With HSE06, we obtain for TaMg2S3 (P-3m1) (remark: doubtful: it includes the strain energy of another functional's geometry) a formation energy of -1.08 eV per atom.

Calculations on Al8GaInAs4P6 (Pm) ((001) plane strained biaxially by +1.5%) with GW (G₀W₀@PBEsol) yield a calculated lowest direct band-gap energy E_dir of 1.963 eV.

With GFN1-xTB (tight binding), we obtain for ordered ZrSe0.75S0.25 (C2) an arithmetic mean of the Voigt and Reuss shear moduli of 29.91 GPa, a VRH-averaged elastic modulus E of 76.35 GPa, a Poisson's ratio (Hill) of 0.276, a longitudinal sound velocity vl (polycrystalline) of 3.977 km/s, a S-wave velocity of the polycrystalline material of 2.211 km/s and an elastic-constant Debye temperature TD of 263.6 K.

With optB86b-vdW, we obtain for TaZrSe2Te2 (P-3m1) (remark: doubtful: it includes the strain energy of another functional's geometry) a formation energy of -0.84 eV per atom.